Computed values

trigonal Al2GaN3 (space group P-3m1), N_i⁰ defect, simulation box of 24 atoms; MS2; net spin moment of the cell: 1 μB; largest spin moment on one atom: 0.118 μB
orthorhombic TaScB4 (space group Pmmm), P_B defect (site 1 of 2), 25% P doping; LDA; density of states within about 0.4 eV of the Fermi level: 0.388 states/eV per atom
Ni3In2Sb2, (001) film, about 10 Å thick (on the ordered crystal's own axes), with Au for the outermost Ni; PBE; work function: 4.53 eV
cubic AuPt3 (space group Pm-3m); PET-MAD-S 1.6 (machine-learned potential); shear modulus (Hill average): 42.37 GPa; Young's modulus (Hill average): 118.6 GPa; energy of mixing from Au and Pt in the Fm-3m structure: 52.64 meV/atom; Poisson's ratio (Hill average): 0.400; longitudinal speed of sound in a polycrystal: 3.517 km/s; transverse speed of sound in a polycrystal: 1.438 km/s